Simulation summary

Q: What does PBEsol give for the band of the O-H stretch of OH bonded to Hf and Si (one mode per cell) at the reacting site before the step O-HfCl(OH)2* + H2O → O-Hf(OH)3* + HCl (earlier: HfCl4 binds at O-H and loses Cl as HCl, then H2O replaces the grafted group's Cl with OH, releasing HCl (twice)) on OH-terminated α-cristobalite SiO2(101) with 4.9 single Si-OH groups per nm² (slab model with a cell area of 1.6 nm²) (remark: such values missed their lab check in r2SCAN+rVV10)?
A: The harmonic wavenumber is 3528 cm-1.

Task: estimate the rev-vdW-DF2 result for the band of the antisymmetric Al-C stretch of CH3 bonded to Al (mixed with the rock of CH3 bonded to Al; the higher in wavenumber of 2 such; 2 modes per cell) at the reacting site after the step O-SiMe3* + Al2Me6 → O-Al2Me5* + SiMe4 (earlier: SiMe3(NMe2) binds at O-H and loses NMe2 as HNMe2) on hydroxylated α-Al2O3(0001) surface with 15.3 bridging OH groups per nm² (slab model with a cell area of 1.4 nm²) (remark: such values missed their lab check in r2SCAN+rVV10; the product may have lower forms).
Answer: harmonic wavenumber (intensity-weighted mean) 630 cm-1

Q: What does r2SCAN give for the Ca_Ga–B_Ga center in wurtzite GaN (charge -1, Cs symmetry, local vibrational mode: the 2nd highest of 8 found about its light atoms) (remark: the structure may be metastable in r2SCAN)?
A: The harmonic wavenumber is 887 cm-1 and the harmonic wavenumber (¹⁰B in place of ¹¹B at the defect's B) is 916 cm-1.

Q: What does rev-vdW-DF2 give for the band of the symmetric Si-C stretch of CH3 bonded to Si (one mode per cell) at the reacting site after the step N-H* + SiMe3(NMe2) → N-SiMe3* + HNMe2 on aminated monoclinic-phase HfO2(001) surface with 3.8 nm⁻² bridging NH2 plus 3.8 nm⁻² bridging OH (slab model with a cell area of 1.1 nm²) (remark: such values missed their lab check in r2SCAN+rVV10; the product may have lower forms)?
A: The harmonic wavenumber is 601 cm-1.

Q: What does r2SCAN give for the P_In–P_In center in zinc-blende InP (F-43m, #216) (charge +2, Cs symmetry, local vibrational mode: the 4th highest of 12 found about its light atoms, shared by the defect's P and P) (remark: the defect has a further local mode, which wasn't calculated; further local modes may be missing; may depend on the cell's size and k-points)?
A: The harmonic wavenumber is 376 cm-1.

Q: What does PBEsol give for the band of the antisymmetric C-H stretch of CH3 bonded to Si (the higher in wavenumber of 2 such; 3 modes per cell) at the reacting site after the step O-H* + O-SiMe2(NMe2)* → (O)2SiMe2* + HNMe2 (earlier: SiMe2(NMe2)2 binds at O-H and loses NMe2 as HNMe2) on amorphous InGaZnO4 with a surface OH density of 6.9 nm⁻² (slab model with a cell area of 1.2 nm²) (remark: such values missed their lab check in r2SCAN+rVV10; one small patch, and a learned potential made the glass; the product may have lower forms)?
A: The harmonic wavenumber (intensity-weighted mean) is 3040 cm-1.

Task: estimate the PBEsol result for the band of the symmetric Mo-C stretch of C bonded to three Mo, O and W (mixed with the symmetric Mo-O stretch of O bonded to C and three Mo; the lower in wavenumber of 2 such; one mode per cell) at the reacting site after the step W(CO)6 → W(CO)5* + CO* on clean Mo(110) surface (slab model with a cell area of 1.1 nm²) (remark: such values missed their lab check in r2SCAN+rVV10; the product may have lower forms).
Answer: harmonic wavenumber 304 cm-1

Q: What does RPBE at r2SCAN's lattice give for the point defect H_i in cubic AsB (F-43m, #216) (charge -1, C3v symmetry, local vibrational mode: the 3rd highest of 4, mostly of atoms other than the defect's H, 2-fold degenerate) (remark: may lie within the host's longitudinal optical band)?
A: The harmonic wavenumber (64-site cell, one k-point) is 726 cm-1.

Q: What does rev-vdW-DF2 give for the band of the twist of CH2 bonded to C and N (mixed with the rock of CH3 bonded to C; wag of CH2 bonded to C and N; 6 modes per cell) at the reacting site after the step Si-H* + Hf(NEt2)4 → Si-Hf(NEt2)3* + HNEt2 on Si(100)-(2×1), with one H on each dimer atom (1.2 nm² cell) (remark: the product may have lower forms)?
A: The harmonic wavenumber (intensity-weighted mean) is 1276 cm-1.

Q: What does r2SCAN+rVV10 give for the band of the antisymmetric N-C stretch of CH3 bonded to N (mixed with the rock of CH3 bonded to N; the lower in wavenumber of 2 such; one mode per cell) at the reacting site after the step SiMe3* → SiMe2* + Me* (earlier: SiMe3(NMe2) dissociates at its bond to NMe2) on clean Al(111) surface (slab model with a cell area of 1.1 nm²) (remark: such values missed their lab check in r2SCAN+rVV10; the product may have lower forms)?
A: The harmonic wavenumber is 1037 cm-1 and the harmonic wavenumber with D in place of H is 815 cm-1.

Q: What does r2SCAN+rVV10 give for the band of the bend of CH bonded to two C (mixed with the C-C stretch of CH bonded to two C; the 2nd highest in wavenumber of 9 such; one mode per cell) at the reacting site after the step N-H* + SiPh(OMe)3 → N-SiPh(OMe)2* + MeOH on (0001)-oriented β-Si3N4 with 6.0 NH2 and 6.0 NH surface species per nm² (slab model with a cell area of 1.5 nm²) (remark: such values missed their lab check in r2SCAN+rVV10; the product may have lower forms)?
A: The harmonic wavenumber is 1455 cm-1.

Task: estimate the RPBE at r2SCAN's lattice result for the v_P–N_P center in zinc-blende GaP (charge +1, C1 symmetry, local vibrational mode: the highest of 3, mainly a stretch of Ga-N).
Answer: harmonic wavenumber (64-site cell, one k-point) 541 cm-1

Task: estimate the PBEsol result for the band of the antisymmetric Mo-F stretch of F bonded to Mo and Ru (the higher in wavenumber of 2 such; one mode per cell) at the reacting site after the step MoF6 → MoF5* + F* on clean Ru(0001) surface (slab model with a cell area of 1.0 nm²) (remark: such values missed their lab check in r2SCAN+rVV10; the product may have lower forms).
Answer: harmonic wavenumber 456 cm-1

Task: estimate the RPBE at r2SCAN's lattice result for As on Ga's site next to S on As's site in zinc-blende GaAs (F-43m) (charge +1, C3v symmetry, local vibrational mode: the only one, 2-fold degenerate).
Answer: harmonic wavenumber (64-site cell, one k-point) 310 cm-1

Q: What does RPBE give for the H_i–Ga_Ge center in diamond-cubic Ge (at the measured lattice, charge 0, Cs but nearly C3v symmetry, local vibrational mode: the highest of 3, mainly a stretch of Ge-H) (remark: rough, as the stretch pulls hard on its neighbours)?
A: The harmonic wavenumber (64-site cell, one k-point) is 1899 cm-1.

Task: estimate the r2SCAN+rVV10 result for the band of the bend of CH bonded to two C and Ru (the 5th highest in wavenumber of 6 such; 7 modes per cell) at the reacting site after the step Ru(EtCp)2 → C14H17Ru* + H* (Ru(EtCp)2 dissociates at a C-H bond of an ethyl's CH3) on Ir(111), with a quarter layer of O in fcc hollows (2×2) (slab model with a cell area of 1.0 nm²) (remark: such values missed their lab check in r2SCAN+rVV10; the product may have lower forms).
Answer: harmonic wavenumber (intensity-weighted mean) 863 cm-1 and harmonic wavenumber with D in place of H 673 cm-1

Q: What does RPBE at r2SCAN's lattice give for the complex formed by a native C interstitial and a vanadium atom occupying a Si lattice site in 4H-CSi (4H polytype, charge +3, Cs symmetry, local vibrational mode: the highest of 4, an asymmetric C-C-C stretch)?
A: The harmonic wavenumber is 1380 cm-1.

Q: What does PBEsol give for the v_W–O_Se center in 2H-Se2W (2H polytype, at the measured lattice, charge -3, Cs symmetry, local vibrational mode: the highest of 4)?
A: The harmonic wavenumber is 595 cm-1.

Task: estimate the PBEsol at r2SCAN's lattice result for the Si_Ga–Al_Ga center in monoclinic Ga2O3 (charge +1, at a 6-fold site of Ga and a 4-fold site of Ga, Cs symmetry, local vibrational mode: the 3rd highest of 4) (remark: its lab check passed, but had no case like this).
Answer: harmonic wavenumber 836 cm-1